* Ir7Fe5 (space group No. 65): r2SCAN cell volume per atom 13.4 Å3/atom
* Sm2BaO4 (space group No. 62): r²SCANh cell volume per atom 16.5 Å3/atom